Compound; Symmetry; Theory; Density of states within about 0.2 eV of the Fermi energy [states/eV per atom]; Mean carrier speed at the Fermi energy [10⁵ m/s]; E − E(P4/nmm) [meV/atom]
rhombohedral Cd2SeTe; #166; rev-vdW-DF2; 0.344; 4.531; -6.25